First-principles data

ZnCr2Te4 (zinc chromium telluride) (Fd-3m), neutral Zn-site vacancy, 28-atom host supercell, chemical potentials taken from the elemental phases by r²SCAN -> defect formation energy 1.28 eV
Mg3ZnO4 (magnesium zinc oxide) (P4/nmm) by GGA-PBEsol -> calculated E_g (direct) 3.464 eV